Computed values

Pb2BiVO6 [P21/c] by r2SCAN+rVV10 => formation energy -1.84 eV/atom